## luzonite Ga3AlAs4, germanium-for-arsenic substitution (Ge_As), alloy with an ordered atomic arrangement
r2SCAN results
Bader charge of the Ge atom in charge state 0: -0.71 e
Bader charge of the Ge atom in charge state -1: -0.90 e

## GaAlSb2 in P-4m2, tetragonal, germanium-for-antimony substitution (Ge_Sb), alloy with an ordered atomic arrangement
r²SCAN+rVV10 results
Bader charge of the Ge atom in charge state -1: -1.28 e

## zinc-blende CdTe, germanium-for-tellurium substitution (Ge_Te)
r²SCAN+rVV10 results
remark: this charge state isn't settled
Bader charge of the Ge atom in charge state 0: -0.29 e

## bare InN(10-10), neutral Ge atom on In's site, surface supercell of 1.61 nm²
r²SCAN+rVV10 results
Bader charge of Ge in the top atomic layer: 1.79 e
net Bader charge on the Ge atom in the second atomic layer: 2.05 e
q(Ge) from Bader partitioning, layer 3: 2.00 e
Bader charge of the Ge atom in the fourth atomic layer: 2.02 e
Bader charge of the Ge atom in the sixth atomic layer: 2.02 e